Relaxed structures from a DFT study of Ga on Al's site near the interface of Al2O3 on GaN(0001)

They can include metastable forms and reference structures, such as a clean host or a free molecule. Learned potentials proposed many of the starting structures, and made any amorphous part.

A periodic cell (Al103Ga151H8N150O158), relaxed in HSE06:
570
Lattice="11.037 11.47 0 -11.92 11.47 0 -0.3313 -0.3754 23.6772" pbc="T T T"
N -3.616 5.501 0.044
N 0.798 10.093 0.042
N -4.061 16.969 0.047
N 0.35 21.557 0.041
N 2.525 4.005 0.08
N -0.523 4.788 0.127
N -3.18 13.928 0.119
N 8.301 13.93 0.119
N 2.085 15.48 0.069
N -0.967 16.254 0.131
N 0.335 1.689 0.199
N 4.745 6.269 0.174
N -4.514 8.556 0.156
N 6.959 8.558 0.157
N -7.575 9.364 0.187
N 3.904 9.368 0.19
N -5.382 11.643 0.236
N 6.098 11.646 0.24
N -0.104 13.161 0.198
N 4.307 17.739 0.18
N 1.684 7.065 0.258
N -1.43 7.835 0.291
N -2.32 10.892 0.282
N 9.153 10.892 0.285
N 1.24 18.534 0.259
N -1.879 19.303 0.298
Ga -8.935 10.627 0.742
Ga 2.547 10.633 0.746
Ga -6.763 12.953 0.673
Ga 4.72 12.959 0.676
Ga -9.763 13.664 0.704
Ga 1.719 13.671 0.698
Ga -4.569 15.209 0.676
Ga 6.914 15.212 0.677
Ga -1.003 3.012 0.776
Ga 1.225 5.245 0.803
Ga -1.901 6.007 0.803
Ga -4.921 6.753 0.776
Ga 3.48 7.577 0.823
Ga 0.344 8.361 0.835
Ga -5.812 9.829 0.826
Ga 5.667 9.832 0.832
Ga -0.51 11.341 0.801
Ga -1.446 14.479 0.776
Ga -7.61 15.941 0.752
Ga 3.869 15.94 0.751
Ga 0.785 16.713 0.8
Ga -2.346 17.474 0.806
Ga -5.367 18.223 0.774
Ga 3.037 19.046 0.823
Ga -0.102 19.828 0.838
Ga -0.956 22.808 0.801
Ga -2.792 9.087 0.882
Ga 8.681 9.087 0.888
Ga -3.62 12.2 0.852
Ga 7.859 12.205 0.856
N 2.111 2.204 2.675
N -0.977 2.976 2.727
N 4.305 4.493 2.715
N 1.227 5.266 2.745
N -4.948 6.79 2.735
N 6.529 6.79 2.734
N -8.94 10.624 2.708
N 2.541 10.627 2.71
N -0.524 11.378 2.742
N 10.952 11.376 2.743
N -6.737 12.915 2.665
N 4.744 12.916 2.667
N 1.672 13.677 2.672
N -1.419 14.445 2.725
N -4.527 15.202 2.676
N 6.955 15.202 2.679
N 3.864 15.963 2.715
N 0.786 16.735 2.744
N -1.866 6.018 2.754
N 3.436 7.567 2.759
N 0.354 8.334 2.77
N -2.755 9.094 2.806
N 8.721 9.095 2.811
N -5.832 9.857 2.763
N 5.647 9.859 2.767
N -3.633 12.164 2.778
N 7.846 12.166 2.783
N -2.31 17.488 2.756
N 2.994 19.036 2.759
N -0.09 19.803 2.772
Ga -8.49 12.408 3.343
Ga 2.991 12.411 3.343
Ga -6.282 14.688 3.333
Ga 5.199 14.69 3.334
Ga 0.352 1.699 3.361
Ga 2.547 3.978 3.362
Ga -0.537 4.753 3.389
Ga -3.638 5.502 3.362
Ga 4.761 6.275 3.359
Ga 1.672 7.046 3.394
Ga -1.421 7.806 3.389
Ga -4.522 8.571 3.404
Ga 6.954 8.571 3.409
Ga -7.611 9.36 3.372
Ga 3.869 9.361 3.375
Ga 0.796 10.115 3.401
Ga -2.3 10.886 3.397
Ga 9.178 10.887 3.403
Ga -5.414 11.658 3.366
Ga 6.066 11.659 3.371
Ga -0.087 13.171 3.358
Ga -3.196 13.957 3.369
Ga 8.284 13.958 3.375
Ga 2.107 15.45 3.361
Ga -0.979 16.223 3.387
Ga -4.082 16.971 3.362
Ga 4.321 17.746 3.358
Ga 1.23 18.516 3.394
Ga -1.864 19.276 3.392
Ga 0.353 21.585 3.403
N 0.346 1.692 5.32
N 2.538 3.982 5.321
N -0.537 4.748 5.343
N -3.631 5.516 5.315
N 4.758 6.289 5.313
N 1.663 7.041 5.342
N -1.417 7.807 5.34
N -4.512 8.588 5.346
N -7.614 9.358 5.323
N 3.867 9.356 5.326
N 0.784 10.105 5.344
N -2.295 10.881 5.343
N -5.403 11.653 5.316
N 6.075 11.653 5.32
N -8.498 12.406 5.302
N 2.983 12.407 5.303
N -0.094 13.164 5.316
N -3.182 13.942 5.325
N 8.297 13.94 5.333
N -6.279 14.694 5.294
N 5.201 14.695 5.295
N 2.098 15.455 5.321
N -0.978 16.221 5.339
N -4.073 16.987 5.314
N 4.317 17.761 5.312
N 1.221 18.513 5.342
N -1.86 19.278 5.343
N 0.34 21.576 5.347
N 6.964 8.588 5.351
N 9.182 10.882 5.351
Ga 4.313 4.499 5.927
Ga -4.949 6.796 5.949
Ga -6.736 12.918 5.947
Ga 4.745 12.919 5.949
Ga 3.874 15.971 5.926
Ga -0.09 -0.084 5.995
Ga 2.102 2.2 5.975
Ga -0.971 2.962 5.981
Ga 1.223 5.259 5.988
Ga -1.869 6.024 5.966
Ga 6.529 6.795 5.953
Ga -8.048 7.568 5.95
Ga 3.431 7.566 5.952
Ga 0.344 8.32 5.985
Ga -2.734 9.092 5.972
Ga 8.743 9.092 5.977
Ga -5.845 9.87 5.955
Ga 5.633 9.872 5.963
Ga -8.936 10.63 5.973
Ga 2.544 10.629 5.972
Ga -0.53 11.386 5.986
Ga -3.632 12.153 5.957
Ga 7.844 12.151 5.969
Ga 1.662 13.672 5.971
Ga -1.413 14.435 5.973
Ga -4.516 15.208 5.951
Ga 6.963 15.208 5.956
Ga 0.782 16.732 5.985
Ga -2.311 17.494 5.965
Ga -0.098 19.791 5.987
N 2.093 2.199 7.936
N -0.962 2.95 7.943
N -4.069 3.74 7.908
N 4.31 4.51 7.871
N -1.874 6.02 7.917
N -4.939 6.815 7.894
N 6.538 6.814 7.898
N -8.054 7.575 7.899
N 3.425 7.571 7.901
N 0.345 8.311 7.938
N -2.715 9.091 7.921
N -5.847 9.882 7.901
N 5.63 9.885 7.912
N -8.949 10.63 7.921
N 2.532 10.627 7.92
N -0.518 11.373 7.94
N -3.626 12.142 7.909
N 7.845 12.138 7.924
N -6.748 12.921 7.894
N 4.733 12.922 7.896
N 1.654 13.671 7.933
N -1.404 14.425 7.933
N -4.509 15.211 7.901
N 3.873 15.983 7.87
N -2.315 17.491 7.916
N -0.096 19.782 7.941
N -3.159 20.561 7.927
N 1.214 5.258 7.959
N -11.998 11.374 7.952
N 0.773 16.732 7.956
Ga -2.743 2.453 8.541
Ga 2.568 3.976 8.542
Ga -6.711 6.303 8.486
Ga 4.766 6.297 8.489
Ga -4.502 8.618 8.512
Ga 6.974 8.618 8.518
Ga -7.616 9.367 8.534
Ga 3.862 9.361 8.537
Ga -5.407 11.674 8.545
Ga -3.184 13.925 8.536
Ga -6.288 14.704 8.504
Ga 5.189 14.703 8.509
Ga 2.129 15.453 8.533
Ga 0.347 1.667 8.632
Ga -0.576 4.747 8.579
Ga -3.639 5.53 8.558
Ga 1.675 7.054 8.572
Ga -1.415 7.788 8.581
Ga -10.69 10.083 8.613
Ga 0.787 10.082 8.604
Ga -2.286 10.88 8.571
Ga 9.191 10.879 8.582
Ga 6.063 11.676 8.569
Ga -8.5 12.401 8.582
Ga 2.982 12.399 8.573
Ga -0.1 13.139 8.613
Ga -1.017 16.219 8.575
Ga -4.079 16.998 8.557
Ga 1.235 18.526 8.573
Ga -1.857 19.258 8.583
N -6.696 6.327 10.409
N 4.78 6.315 10.412
N -4.49 8.673 10.444
N -6.29 14.724 10.431
N 5.182 14.723 10.441
N -2.74 2.457 10.477
N 2.596 3.975 10.502
N -3.67 5.536 10.522
N -1.411 7.754 10.536
N 6.982 8.671 10.451
N -7.625 9.384 10.472
N 3.85 9.37 10.476
N -2.261 10.888 10.518
N 9.212 10.885 10.531
N -5.425 11.723 10.488
N 6.027 11.729 10.526
N -8.523 12.397 10.538
N 2.955 12.391 10.529
N -3.177 13.931 10.473
N 2.161 15.451 10.492
N -4.106 17.004 10.52
N -1.853 19.223 10.535
N 0.343 1.632 10.632
N -0.607 4.744 10.554
N 1.695 7.028 10.555
N -10.678 10.017 10.577
N 0.8 10.017 10.568
N -0.107 13.105 10.604
N -1.043 16.217 10.551
N 1.26 18.499 10.558
Ga -4.089 3.72 11.044
Ga 1.221 5.216 11.001
Ga 0.783 16.686 11.001
Ga -1.006 2.929 11.144
Ga 4.373 4.553 11.069
Ga -4.969 6.88 11.073
Ga 6.51 6.871 11.067
Ga -7.986 7.598 11.077
Ga 3.488 7.582 11.082
Ga -2.705 9.113 11.086
Ga 8.769 9.106 11.093
Ga -5.847 9.933 11.055
Ga 5.622 9.924 11.072
Ga -1.444 14.403 11.14
Ga -4.529 15.189 11.051
Ga 3.934 16.037 11.068
Ga 2.121 2.213 11.205
Ga 0.338 8.236 11.246
Ga -8.942 10.614 11.209
Ga 2.537 10.606 11.195
Ga -3.636 12.147 11.164
Ga 7.834 12.145 11.173
Ga -6.767 12.984 11.153
Ga 4.677 13.005 11.188
Ga 1.671 13.682 11.153
Ga -0.104 19.703 11.247
Ga -1.947 6.024 11.269
Ga -11.99 11.263 11.302
Ga -0.51 11.272 11.283
Ga -2.385 17.493 11.272
H -3.59 12.112 12.705
H 7.874 12.105 12.712
O 1.098 5.036 12.834
O -4.89 7.419 12.833
O 6.582 7.378 12.833
O 0.664 16.479 12.833
O -7.575 7.548 12.876
O 3.88 7.492 12.884
O -2.391 8.975 12.917
O -6.146 10.045 12.867
O 5.306 9.986 12.884
O -7.094 13.349 12.94
O -4.599 14.832 12.873
O 6.868 14.829 12.866
O -7.168 16.22 12.922
O 4.354 16.286 12.908
O -2.85 20.416 12.919
O 1.842 2.471 13.046
O 4.246 13.495 12.97
O 1.408 13.889 12.985
O -1.086 3.01 13.079
O -2.447 6.149 13.132
O -0.242 10.716 13.082
O -8.93 10.831 13.093
O 2.558 10.822 13.075
O -1.502 14.472 13.085
O -2.876 17.599 13.136
O -0.219 19.297 13.146
O -0.689 22.153 13.098
O 0.233 7.858 13.158
Al -3.329 7.691 13.658
Al -6.325 14.747 13.74
Al -3.784 19.13 13.666
Al 0.507 3.598 13.787
Al -6.173 8.44 13.801
Al 5.289 8.374 13.803
Al 5.179 14.818 13.753
Al 0.13 15.012 13.77
Al -2.758 2.905 13.892
Al 4.026 6.059 13.915
Al 0.839 6.383 13.936
Al -7.314 10.966 13.934
Al -3.179 14.388 13.883
Al 3.626 17.582 13.896
Al 0.414 17.836 13.927
Al 4.141 10.875 13.971
Al -0.897 9.214 14.061
Al -1.354 20.646 14.07
Al -10.349 11.075 14.32
Al 1.142 11.139 14.284
Al 2.539 13.834 14.38
Al -9.103 13.85 14.544
O 8.237 12.799 14.745
O 2.02 17.671 14.724
O -0.286 5.237 14.823
O 2.426 6.197 14.765
O -4.49 8.649 14.847
O 6.955 8.625 14.844
O -3.242 12.823 14.765
Al -2.138 5.752 14.911
O -0.699 16.73 14.857
Al -2.55 17.215 14.915
O 4.244 9.405 14.988
O -7.199 9.477 14.966
O 5.126 11.939 14.979
O -6.359 11.963 15.03
O -7.814 15.032 15
O 3.73 15.077 14.99
O -6.392 6.908 15.066
O 5.084 6.851 15.053
O -1.822 7.637 15.1
O -2.291 19.103 15.099
O 0.443 0.739 15.194
O -2.5 4.035 15.175
O 0.722 9.634 15.223
O 9.438 10.239 15.203
O -2.007 10.278 15.211
O -8.842 12.198 15.211
O 2.672 12.19 15.165
O 0.026 12.264 15.162
O 6.25 14.446 15.212
O -5.272 14.461 15.223
O -2.957 15.512 15.177
O 0.253 21.02 15.229
Al -1.725 12.005 15.347
O 1.031 14.588 15.285
O 1.333 3.125 15.362
Al 9.72 11.956 15.364
Al 6.606 12.641 15.577
Al -4.872 12.662 15.599
O -3.954 5.955 15.655
O -4.38 17.446 15.661
Al 7.953 9.646 15.92
Al -3.482 9.658 15.932
Al 6.487 7.334 16.12
Al -4.958 7.352 16.118
Al -4.009 4.23 16.288
Al -4.484 15.731 16.257
Al 2.408 6.485 16.515
O 7.269 11.1 16.547
Al -7.395 12.323 16.508
Al 4.086 12.314 16.481
Al 2.056 18.003 16.457
Al 0.625 1.95 16.643
Al -0.17 5.048 16.626
O -4.201 11.103 16.557
Al 0.279 13.515 16.601
Al -7.362 9.2 16.652
Al 4.058 9.153 16.677
Al -7.588 15.426 16.725
Al 3.894 15.432 16.717
Al -0.534 16.664 16.654
O -1.145 1.434 16.832
O -8.805 8.232 16.826
O -1.501 12.999 16.785
O 0.34 18.177 16.793
O -1.754 5.824 16.948
O 0.74 6.469 16.913
O 2.57 8.214 16.851
Al 0.98 9.123 16.883
Al 0.513 20.378 16.866
Al -1.845 7.609 17.023
O -2.15 17.333 16.972
Al -2.343 19.105 17.012
O -3.485 8.293 17.073
O 7.939 8.294 17.079
O -5.74 12.926 17.217
O 5.722 12.905 17.185
O -8.096 13.831 17.297
O 3.391 13.834 17.276
O 3.222 5.209 17.415
O 5.312 8.045 17.353
O -6.113 8.091 17.355
O -0.699 8.906 17.431
O -6.018 16.01 17.357
O 5.476 15.987 17.36
O 2.765 16.691 17.391
O -1.193 20.371 17.442
O -0.025 3.54 17.512
O -7.469 10.775 17.478
O 3.983 10.76 17.454
O -0.259 15.146 17.475
O -2.967 3.819 17.769
O -3.477 15.386 17.767
Al -1.9 2.462 18.019
Ga -2.415 13.967 17.991
Al -4.779 11.812 18.075
Al 6.717 11.838 18.067
O -10.404 12.849 18.119
O 1.099 12.896 18.12
O -9.949 9.792 18.45
O 1.556 9.872 18.469
Al -2.414 5.358 18.694
O 8.063 12.658 18.747
Al -2.87 16.879 18.715
O -3.437 12.611 18.794
O -1.775 7.21 18.985
Al -8.627 13.782 18.981
Al 2.865 13.794 18.962
O -2.255 18.695 19.029
Al -6.402 7.692 19.06
Al 5.064 7.682 19.072
Al -1.187 9.327 19.107
Al -1.651 20.786 19.121
O 5.91 10.806 19.245
Al -10.382 11.408 19.176
Al 1.104 11.47 19.2
Al -6.034 16.114 19.189
Al 5.451 16.111 19.186
O -5.562 10.778 19.262
O -0.62 11.046 19.29
O -1.073 22.494 19.312
Al 0.306 3.47 19.391
O 2.13 3.674 19.352
O -0.77 4.959 19.448
Al 2.925 5.319 19.377
O -6.83 6.02 19.391
O 4.643 6.015 19.423
O -7.733 8.813 19.44
O 3.741 8.823 19.417
O -2.773 10.112 19.388
O 8.68 10.128 19.381
Al -7.378 10.648 19.373
Al 4.093 10.661 19.357
Al -0.108 14.974 19.353
O 1.724 15.156 19.383
O -1.217 16.446 19.428
Al 2.49 16.806 19.374
O 1.207 18.11 19.436
O -0.915 2.198 19.505
O 1.676 6.649 19.464
O -1.326 13.692 19.497
Al 1.938 8.456 19.647
O -8.53 12.057 19.6
O 2.959 12.08 19.603
O -3.944 5.204 19.702
Al -2.035 11.994 19.694
Al 9.42 11.977 19.685
O -7.114 14.749 19.675
O 4.378 14.746 19.671
O -4.4 16.688 19.723
Al 1.492 19.913 19.653
Al -0.196 6.668 19.807
Al -0.662 18.145 19.84
O 6.485 8.111 19.946
Al -4.347 9.681 19.877
Al 7.107 9.7 19.878
O -4.982 8.097 19.951
O 0.112 8.509 20.07
O -0.345 19.968 20.097
O -10.335 11.165 21.128
O 1.14 11.198 21.135
O 0.535 3.63 21.314
O 3.044 5.132 21.304
O -7.502 10.619 21.331
O 3.976 10.625 21.324
O 0.097 15.123 21.301
O 2.609 16.63 21.302
O -2.581 12.112 21.423
O 8.875 12.105 21.417
O -5.188 13.57 21.355
O 6.294 13.574 21.356
O -9.445 8.634 21.473
O 2.035 8.66 21.467
O -8.522 13.75 21.543
O -6.123 16.245 21.549
O 5.362 16.254 21.537
O -2.515 3.863 21.59
O -0.697 6.322 21.551
O -4.225 9.756 21.645
O 7.232 9.764 21.646
O 2.971 13.762 21.556
Al -6.683 14.418 21.559
Al 4.8 14.422 21.556
O -2.961 15.33 21.589
O -1.159 17.782 21.566
Al -3.877 5.133 21.651
O -3.454 6.922 21.73
O 4.82 7.645 21.747
Al -8.764 11.918 21.672
Al 2.726 11.934 21.677
Al -4.328 16.603 21.661
O -3.913 18.395 21.738
O -6.646 7.642 21.752
O -1.435 9.267 21.753
Al 0.481 9.603 21.771
Al 1.799 15.126 21.847
O -1.901 20.732 21.756
Al 0.031 21.054 21.77
Al 2.234 3.641 21.867
Al -0.871 4.526 21.92
Al -4.845 8.069 21.896
Al 6.622 8.075 21.896
Al -3.577 13.609 21.912
Al 7.906 13.611 21.91
Al -1.316 15.985 21.927
Al 4.472 5.897 21.989
Al -7.82 8.999 22.007
Al 3.658 9.01 22.012
Al 4.04 17.371 22
Al -1.845 7.529 22.143
Al -2.702 10.48 22.14
Al 8.76 10.48 22.143
Al -2.306 18.998 22.152
H -0.021 1.294 22.858
H 1.349 6.716 22.917
H -5.677 11.236 22.895
H 5.805 11.238 22.899
H -0.461 12.765 22.857
H 0.909 18.189 22.918
N -8.831 11.982 23.651
N 2.653 11.986 23.654
N -6.665 14.336 23.656
N 4.82 14.341 23.658
